First-principles data

crystal; space group; system; theory; remark; result
BaAuSeF; P4/nmm, tetragonal; -; SG4; -; electron effective mass m* 0.22 m₀
ordered Cs0.5Rb0.5NaTiO3; Amm2, orthorhombic; +2.4% uniaxial strain along [100]; DFT-PBEsol; without LO-TO splitting; top zone-centre optical mode 803 1/cm